Calculated properties

Fe$_{2}$NiBe$_{3}$ (space group R$\bar{3}$m, #166)
functional: r²SCAN
theoretical density: 5.85 g/cm^3
energy relative to competing phases: 71 meV/atom
cohesive energy (E$_{coh}$): 4.43 eV/atom
electronic DOS g(E$_{F}$): 0.51 per eV per atom